We ran HSE on Ce(SH)2Br (space group P21/m) and found that its computed E_gap is 3.57 eV.

When CuIn₅Se₄S₄ (space group P4̄2m) is calculated with HSE, the computed E_gap is 1.36 eV. When CuIn5Se4S4 (phase not stated) is measured, the band gap is 1.3 eV (film, spray-pyrolysed).

We ran r2SCAN+rVV10 on potassium sodium cadmium chloride (K₃Na₃CdCl₈) (space group R3̄m) and found that its computed E_gap is 4.76 eV.

When Tl₃AsS₃ (space group R3m) is calculated with HSE, the computed E_gap is 1.50 eV.

When lithium silver technetium fluoride (Li₂AgTcF₈) (space group Cmmm) is calculated with HSE, the computed E_gap is 2.19 eV.

We ran r2SCAN+rVV10 on Ag₂BiSbTe₄ (space group I4̄m2) and found that its computed E_gap is 0.00 eV.

When intermetallic CaCo₂Sn₂ (space group C2/m) is calculated with r²SCAN, the computed E_gap is 0.00 eV.

When lithium niobium nitride (Li₇NbN₄) (space group P4₂/nmc) is calculated with HSE, the computed E_gap is 3.97 eV.

We ran r²SCAN on barium copper zinc fluoride (Ba₂Cu₃ZnF₁₄) (space group C2/c) and found that its computed E_gap is 0.43 eV.

We ran HSE on EuMgZnAs2 (space group P3m1) and found that its computed E_gap is 0.86 eV.

When tin niobium telluride (SnNb₂Te₄) (space group P2₁/c) is calculated with HSE, the computed E_gap is 0.15 eV.

We ran HSE on lithium thallium lead bromide (LiTlPb₂Br₆) (space group R3) and found that its computed E_gap is 3.44 eV.

When Na₄Au₂SbP (space group Amm2) is calculated with r²SCAN, the computed E_gap is 0.53 eV.

We ran r²SCAN on zirconium sulfide (Zr₂S) (space group P6₃/mmc) and found that its computed E_gap is 0.00 eV.

We ran HSE on Cs2MgCdBr6 (space group R-3m) and found that its computed E_gap is 3.66 eV.

We ran r²SCAN on CaAg2Ga (space group R-3m) and found that its computed E_gap is 0.00 eV.